intermetallic SrLa$_{4}$Ag$_{5}$, (110)-oriented slab, roughly 8 Å in thickness, outermost Ag sites occupied by Cd | BEEF-vdW | work function 3.42 eV
palladium telluride (Pd$_{5}$Te$_{2}$) [#12], (100) facet, 12.4 Å slab | DFT-PBEsol (remark: doubtful: the cells may differ in a second way, such as a distortion that only some of them made, so their differences needn't come from the stated change) | work function 4.84 eV